crystal & space group & theory & result \\
\hline
perovskite strontium niobium oxynitride & - & DFT-r2SCAN & hole mass (in the ab plane) 2.5 m_e; hole mass (along c) 0.15 m_e \\
C₁₀H₂F₄O₂S & P1̄, #2 & r2SCAN+rVV10 & hole mass (at 11° from c) 4.0 m_e; hole mass (at 23° from the normal to the ac plane) 7.1 m_e; hole mass (at 4° from the normal to the bc plane) 33 m_e \\
BiHgI & C2/m, #12 & r2SCAN+rVV10 & hole mass (at 7° from the normal to the ab plane) 0.62 m_e; hole mass (along b) 0.63 m_e; hole mass (at 7° from a) 0.98 m_e \\
C₈H₄BrN₂OTl & P2₁/c, #14 & r2SCAN+rVV10 & hole mass (along b) 14 m_e \\
BaIn₂Te₄ & I422, #97 & r2SCAN+rVV10 & hole mass (in the ab plane) 1.4 m_e; hole mass (along c) 0.28 m_e \\
Tl₃PmTb₂S₆ & C2/m, #12 & r2SCAN+rVV10 & hole mass (normal to the ab plane) 0.21 m_e; hole mass (along b) 0.56 m_e; hole mass (along a) 0.56 m_e \\
La₂ZnHfO₆ & R3̄, #148 & DFT-r2SCAN & hole mass (in the ab plane) 1.3 m_e; hole mass (along c) 1.3 m_e \\
K₃ErSi₃O₈(OH)₂ & Pnma, #62 & DFT-r2SCAN & hole mass (along c) 4.8 m_e \\